Compound	Space group	Case	Method	Result
monoclinic molybdenum rhenium sulfide MoReS4	Cm	two-dimensional (2D) nanosheet, layer count 2	PBE	electronic DOS in a window of about ±0.2 eV centered on the Fermi energy 0.467 states/eV per atom
cubic iron silicide Fe3Si	Fm-3m	(110) surface plane, 5.9 Å thin film	WC	electronic DOS in a window of about ±0.2 eV centered on the Fermi energy 0.915 states/eV per atom; spin polarisation of the electronic states near the Fermi level -39.37 %; maximum local spin moment 2.635 μB
rhombohedral yttrium chloride YCl	R-3m	-	r2SCAN+D3(BJ)	electronic DOS in a window of about ±0.2 eV centered on the Fermi energy 1.807 states/eV per atom; Fermi velocity averaged over the Fermi surface 0.917 10⁵ m/s
hexagonal intermetallic MoAl5	P6_322	(10-10) surface plane, 8.5 Å thin film	PBE	electronic DOS in a window of about ±0.2 eV centered on the Fermi energy 0.528 states/eV per atom